Computed values

When CB electrons in ordered W0.5Mo0.5Te2 (#35) is calculated with HSE06 + spin-orbit coupling, the thermopower S with 1e+18 carriers/cm³ at 900 K is -660 uV/K, the thermopower S with 1e+19 carriers/cm³ at 900 K is -525 uV/K, the thermopower S with 1e+20 carriers/cm³ at 900 K is -331 uV/K and the thermopower S with 1e+21 carriers/cm³ at 900 K is -156 uV/K. We ran r2SCAN + spin-orbit coupling on positive charge carriers (holes) in Y4Te3Se2S2 (#12) and found that its thermopower S with 1e+18 carriers/cm³ at 900 K is 752 uV/K, its thermopower S with 1e+19 carriers/cm³ at 900 K is 558 uV/K, its thermopower S with 1e+20 carriers/cm³ at 900 K is 360 uV/K and its thermopower S with 1e+21 carriers/cm³ at 900 K is 159 uV/K. When positive charge carriers (holes) in ordered Rb0.5Li0.5Br (#63) is calculated with r2SCAN + spin-orbit coupling, the thermopower S with 1e+18 carriers/cm³ at 900 K is 770 uV/K, the thermopower S with 1e+19 carriers/cm³ at 900 K is 572 uV/K, the thermopower S with 1e+20 carriers/cm³ at 900 K is 373 uV/K and the thermopower S with 1e+21 carriers/cm³ at 900 K is 175 uV/K. When CB electrons in Rb2ThF6 (#189) is calculated with HSE06 + spin-orbit coupling, the thermopower S with 1e+18 carriers/cm³ at 900 K is -612 uV/K, the thermopower S with 1e+19 carriers/cm³ at 900 K is -414 uV/K, the thermopower S with 1e+20 carriers/cm³ at 900 K is -223 uV/K and the thermopower S with 1e+21 carriers/cm³ at 900 K is -62 uV/K. When CB electrons in L21 Ru2NbAl is calculated with r2SCAN + spin-orbit coupling (remark: The undoped crystal's own electrons and holes change the coefficient by 10 μV/K or more up to 10²⁰ per cm³ at 300 K, up to 10²⁰ at 600 K and up to 10²⁰ at 900 K, and the second set's often at heavier doping and lower temperature too. Those values, of which some even have their sign reversed, hang on the overlap, and on giving electrons and holes the same relaxation time. HSE06 gives these bands a gap of 0.19 eV), the thermopower S with 1e+18 carriers/cm³ at 900 K is 16 uV/K, the thermopower S with 1e+19 carriers/cm³ at 900 K is 13 uV/K, the thermopower S with 1e+20 carriers/cm³ at 900 K is -14 uV/K and the thermopower S with 1e+21 carriers/cm³ at 900 K is -67 uV/K. When electrons in BaTiSe3 (P63/mmc) is calculated with r2SCAN + spin-orbit coupling (remark: The undoped crystal's own electrons and holes change the coefficient by 10 μV/K or more up to 10²⁰ per cm³ at 300 K, up to 10²¹ at 600 K and up to 10²¹ at 900 K, and the second set's often at heavier doping and lower temperature too. Those values, of which some even have their sign reversed, hang on the overlap, and on giving electrons and holes the same relaxation time. r2SCAN can close a real gap. HSE06 gives these bands no gap), the thermopower S with 1e+18 carriers/cm³ at 900 K is 13 uV/K, the thermopower S with 1e+19 carriers/cm³ at 900 K is 13 uV/K, the thermopower S with 1e+20 carriers/cm³ at 900 K is 8 uV/K and the thermopower S with 1e+21 carriers/cm³ at 900 K is -17 uV/K. We ran HSE06 + spin-orbit coupling on positive charge carriers (holes) in ScAuGe (#186) and found that its thermopower S with 1e+18 carriers/cm³ at 900 K is 10 uV/K, its thermopower S with 1e+19 carriers/cm³ at 900 K is 11 uV/K, its thermopower S with 1e+20 carriers/cm³ at 900 K is 18 uV/K and its thermopower S with 1e+21 carriers/cm³ at 900 K is 37 uV/K. We ran HSE06 + spin-orbit coupling on positive charge carriers (holes) in KZn4P3 (#166) and found that its thermopower S with 1e+18 carriers/cm³ at 900 K is 602 uV/K, its thermopower S with 1e+19 carriers/cm³ at 900 K is 437 uV/K, its thermopower S with 1e+20 carriers/cm³ at 900 K is 241 uV/K and its thermopower S with 1e+21 carriers/cm³ at 900 K is 76 uV/K. We ran r2SCAN + spin-orbit coupling on CB electrons in La2OS2 (#14) and found that its thermopower S with 1e+18 carriers/cm³ at 900 K is -768 uV/K, its thermopower S with 1e+19 carriers/cm³ at 900 K is -570 uV/K, its thermopower S with 1e+20 carriers/cm³ at 900 K is -371 uV/K and its thermopower S with 1e+21 carriers/cm³ at 900 K is -172 uV/K. We ran HSE06 + spin-orbit coupling on electrons in Ca3AsN (Pm-3m) and found that its thermopower S with 1e+18 carriers/cm³ at 900 K is -582 uV/K, its thermopower S with 1e+19 carriers/cm³ at 900 K is -385 uV/K, its thermopower S with 1e+20 carriers/cm³ at 900 K is -199 uV/K and its thermopower S with 1e+21 carriers/cm³ at 900 K is -64 uV/K. We ran HSE06 + spin-orbit coupling on CB electrons in SrLaAgTe2S (#63) and found that its thermopower S with 1e+18 carriers/cm³ at 900 K is -577 uV/K, its thermopower S with 1e+19 carriers/cm³ at 900 K is -380 uV/K, its thermopower S with 1e+20 carriers/cm³ at 900 K is -196 uV/K and its thermopower S with 1e+21 carriers/cm³ at 900 K is -67 uV/K. We ran r2SCAN + spin-orbit coupling on CB electrons in Cd2OTe (#122) (remark: The undoped crystal's own electrons and holes change the coefficient by 10 μV/K or more up to 10¹⁸ per cm³ at 300 K, up to 10¹⁹ at 600 K and up to 10¹⁹ at 900 K, and the second set's often at heavier doping and lower temperature too. Those values hang on the gap, and on giving electrons and holes the same relaxation time. r2SCAN usually makes a gap too narrow. HSE06 gives these bands a gap of 0.41 eV) and found that its thermopower S with 1e+18 carriers/cm³ at 900 K is -70 uV/K and its thermopower S with 1e+19 carriers/cm³ at 900 K is -76 uV/K. We ran r2SCAN + spin-orbit coupling on CB electrons in HfNi3 (#166) (remark: The undoped crystal's own electrons and holes change the coefficient by 10 μV/K or more up to 10²¹ per cm³ at 300 K, up to 10²¹ at 600 K and up to 10²¹ at 900 K, and the second set's often at heavier doping and lower temperature too. Those values hang on the overlap, and on giving electrons and holes the same relaxation time. HSE06 gives these bands no gap) and found that its thermopower S with 1e+18 carriers/cm³ at 900 K is -5 uV/K, its thermopower S with 1e+19 carriers/cm³ at 900 K is -5 uV/K, its thermopower S with 1e+20 carriers/cm³ at 900 K is -6 uV/K and its thermopower S with 1e+21 carriers/cm³ at 900 K is -13 uV/K. When CB electrons in BaPt (#194) is calculated with r2SCAN + spin-orbit coupling (remark: The undoped crystal's own electrons and holes change the coefficient by 10 μV/K or more up to 10²¹ per cm³ at 300 K, up to 10²¹ at 600 K and up to 10²¹ at 900 K, and the second set's often at heavier doping and lower temperature too. Those values hang on the overlap, and on giving electrons and holes the same relaxation time. HSE06 gives these bands no gap), the thermopower S with 1e+18 carriers/cm³ at 900 K is -15 uV/K, the thermopower S with 1e+19 carriers/cm³ at 900 K is -15 uV/K, the thermopower S with 1e+20 carriers/cm³ at 900 K is -19 uV/K and the thermopower S with 1e+21 carriers/cm³ at 900 K is -45 uV/K. When holes in LiAg3O2 (Ibam) is calculated with r2SCAN + spin-orbit coupling (remark: The undoped crystal's own electrons and holes change the coefficient by 10 μV/K or more up to 10¹⁸ per cm³ at 900 K, and the second set's often at heavier doping and lower temperature too. Those values hang on the gap, and on giving electrons and holes the same relaxation time. r2SCAN usually makes a gap too narrow. HSE06 gives these bands a gap of 1.83 eV), the thermopower S with 1e+18 carriers/cm³ at 900 K is 504 uV/K, the thermopower S with 1e+19 carriers/cm³ at 900 K is 528 uV/K, the thermopower S with 1e+20 carriers/cm³ at 900 K is 339 uV/K and the thermopower S with 1e+21 carriers/cm³ at 900 K is 176 uV/K. When positive charge carriers (holes) in magnesium tetraboride (#62) is calculated with r2SCAN + spin-orbit coupling (remark: The undoped crystal's own electrons and holes change the coefficient by 10 μV/K or more up to 10¹⁸ per cm³ at 600 K and up to 10¹⁹ at 900 K, and the second set's often at heavier doping and lower temperature too. Those values hang on the gap, and on giving electrons and holes the same relaxation time. r2SCAN usually makes a gap too narrow. HSE06 gives these bands a gap of 0.67 eV), the thermopower S with 1e+18 carriers/cm³ at 900 K is 60 uV/K, the thermopower S with 1e+19 carriers/cm³ at 900 K is 199 uV/K and the thermopower S with 1e+20 carriers/cm³ at 900 K is 129 uV/K. We ran HSE06 + spin-orbit coupling on positive charge carriers (holes) in LiMgVO4 (#63) and found that its thermopower S with 1e+18 carriers/cm³ at 900 K is 792 uV/K, its thermopower S with 1e+19 carriers/cm³ at 900 K is 593 uV/K, its thermopower S with 1e+20 carriers/cm³ at 900 K is 397 uV/K and its thermopower S with 1e+21 carriers/cm³ at 900 K is 212 uV/K. We ran HSE06 + spin-orbit coupling on holes in Ca3P3N7 (P2/c) and found that its thermopower S with 1e+18 carriers/cm³ at 900 K is 756 uV/K, its thermopower S with 1e+19 carriers/cm³ at 900 K is 558 uV/K, its thermopower S with 1e+20 carriers/cm³ at 900 K is 359 uV/K and its thermopower S with 1e+21 carriers/cm³ at 900 K is 163 uV/K. We ran r2SCAN + spin-orbit coupling on electrons in Sr3SiO5 (P4/ncc) and found that its thermopower S with 1e+18 carriers/cm³ at 900 K is -540 uV/K, its thermopower S with 1e+19 carriers/cm³ at 900 K is -344 uV/K, its thermopower S with 1e+20 carriers/cm³ at 900 K is -171 uV/K and its thermopower S with 1e+21 carriers/cm³ at 900 K is -94 uV/K. When positive charge carriers (holes) in SmMgGa (#189) is calculated with r2SCAN + spin-orbit coupling (remark: The undoped crystal's own electrons and holes change the coefficient by 10 μV/K or more up to 10²⁰ per cm³ at 300 K, up to 10²¹ at 600 K and up to 10²¹ at 900 K, and the second set's often at heavier doping and lower temperature too. Those values, of which some even have their sign reversed, hang on the overlap, and on giving electrons and holes the same relaxation time. r2SCAN can close a real gap. In the DFT code and without spin-orbit coupling, HSE06 gives these bands no gap), the thermopower S with 1e+18 carriers/cm³ at 900 K is -35 uV/K, the thermopower S with 1e+19 carriers/cm³ at 900 K is -34 uV/K, the thermopower S with 1e+20 carriers/cm³ at 900 K is -27 uV/K and the thermopower S with 1e+21 carriers/cm³ at 900 K is 43 uV/K. We ran HSE06 + spin-orbit coupling on CB electrons in α-disodium disulfide and found that its thermopower S with 1e+18 carriers/cm³ at 900 K is -696 uV/K, its thermopower S with 1e+19 carriers/cm³ at 900 K is -498 uV/K, its thermopower S with 1e+20 carriers/cm³ at 900 K is -307 uV/K and its thermopower S with 1e+21 carriers/cm³ at 900 K is -144 uV/K. When CB electrons in LiSrAs (#62) is calculated with HSE06 + spin-orbit coupling, the thermopower S with 1e+18 carriers/cm³ at 900 K is -656 uV/K, the thermopower S with 1e+19 carriers/cm³ at 900 K is -459 uV/K, the thermopower S with 1e+20 carriers/cm³ at 900 K is -272 uV/K and the thermopower S with 1e+21 carriers/cm³ at 900 K is -119 uV/K. When CB electrons in CuRhS2 (#166) is calculated with HSE06 + spin-orbit coupling, the thermopower S with 1e+18 carriers/cm³ at 900 K is -680 uV/K, the thermopower S with 1e+19 carriers/cm³ at 900 K is -482 uV/K, the thermopower S with 1e+20 carriers/cm³ at 900 K is -289 uV/K and the thermopower S with 1e+21 carriers/cm³ at 900 K is -132 uV/K. We ran HSE06 + spin-orbit coupling on CB electrons in CsSn2Cl5 (#140) and found that its thermopower S with 1e+18 carriers/cm³ at 900 K is -710 uV/K, its thermopower S with 1e+19 carriers/cm³ at 900 K is -512 uV/K, its thermopower S with 1e+20 carriers/cm³ at 900 K is -319 uV/K and its thermopower S with 1e+21 carriers/cm³ at 900 K is -149 uV/K. When CB electrons in ordered ZnTe0.25Se0.75 (#160) is calculated with HSE06 + spin-orbit coupling, the thermopower S with 1e+18 carriers/cm³ at 900 K is -387 uV/K, the thermopower S with 1e+19 carriers/cm³ at 900 K is -200 uV/K and the thermopower S with 1e+20 carriers/cm³ at 900 K is -69 uV/K. When electrons in wolframite-type GaTaO4 (P2/c) is calculated with HSE06 + spin-orbit coupling, the thermopower S with 1e+18 carriers/cm³ at 900 K is -735 uV/K, the thermopower S with 1e+19 carriers/cm³ at 900 K is -537 uV/K, the thermopower S with 1e+20 carriers/cm³ at 900 K is -342 uV/K and the thermopower S with 1e+21 carriers/cm³ at 900 K is -166 uV/K. When CB electrons in SrSnS2 (#14) is calculated with HSE06 + spin-orbit coupling, the thermopower S with 1e+18 carriers/cm³ at 900 K is -634 uV/K, the thermopower S with 1e+19 carriers/cm³ at 900 K is -436 uV/K, the thermopower S with 1e+20 carriers/cm³ at 900 K is -244 uV/K and the thermopower S with 1e+21 carriers/cm³ at 900 K is -92 uV/K. When CB electrons in Sr4P2Te (#227) is calculated with r2SCAN + spin-orbit coupling, the thermopower S with 1e+18 carriers/cm³ at 900 K is -558 uV/K, the thermopower S with 1e+19 carriers/cm³ at 900 K is -361 uV/K, the thermopower S with 1e+20 carriers/cm³ at 900 K is -179 uV/K and the thermopower S with 1e+21 carriers/cm³ at 900 K is -41 uV/K. When CB electrons in CuIn2AsS2 (#119) is calculated with HSE06 + spin-orbit coupling, the thermopower S with 1e+18 carriers/cm³ at 900 K is -290 uV/K and the thermopower S with 1e+19 carriers/cm³ at 900 K is -168 uV/K. We ran r2SCAN + spin-orbit coupling on positive charge carriers (holes) in beta-vanadia and found that its thermopower S with 1e+18 carriers/cm³ at 900 K is 858 uV/K, its thermopower S with 1e+19 carriers/cm³ at 900 K is 660 uV/K, its thermopower S with 1e+20 carriers/cm³ at 900 K is 462 uV/K and its thermopower S with 1e+21 carriers/cm³ at 900 K is 267 uV/K. We ran r2SCAN + spin-orbit coupling on holes in KIO4 (I41/a) (remark: The holes are so heavy that they may hop rather than move in bands, which the calculation assumes) and found that its thermopower S with 1e+18 carriers/cm³ at 900 K is 937 uV/K, its thermopower S with 1e+19 carriers/cm³ at 900 K is 739 uV/K, its thermopower S with 1e+20 carriers/cm³ at 900 K is 541 uV/K and its thermopower S with 1e+21 carriers/cm³ at 900 K is 342 uV/K. When positive charge carriers (holes) in Ba2TiSe3S (#71) is calculated with HSE06 + spin-orbit coupling, the thermopower S with 1e+18 carriers/cm³ at 900 K is -110 uV/K, the thermopower S with 1e+19 carriers/cm³ at 900 K is -4 uV/K, the thermopower S with 1e+20 carriers/cm³ at 900 K is 282 uV/K and the thermopower S with 1e+21 carriers/cm³ at 900 K is 143 uV/K.